LiMnZrS4 [Imma, orthorhombic] by DFT-PBEsol => calculated VBM–CBM gap 0.00 eV